{"formula": "PtAu3", "sg": "R-3m", "xc": "r2SCAN", "energy of formation [eV/atom]": 0.0}